NiPt5Fe2 (I4/mmm), -3.6% biaxial strain in the (001) plane | r²SCAN | lattice parameter a 5.283 Å | cell length c 7.872 Å | density ρ 17.32 g/cm³ | mean NN distance 2.641 Å | shortest Ni nearest-neighbour distance 2.641 Å | longest Ni–neighbour distance in the first coordination sphere 2.713 Å
monoclinic Ir2 La2 Pd1 (C2/m, no. 12) | r²SCAN | lattice parameter a 9.606 Å | lattice constant b 5.608 Å | cell length c 4.639 Å | density ρ 11.67 g/cm³ | mean NN distance 2.777 Å | average nearest-neighbor distance around Pd (CN = 4) 2.743 Å